## HfTi2Se6 (C2/m)
SevenNet-l3i5 (machine-learned potential) results
E_f: -0.99 eV per atom

## MgBeMn4Se6 (P3m1)
SevenNet-0 (machine-learned potential) results
E_f: -0.55 eV per atom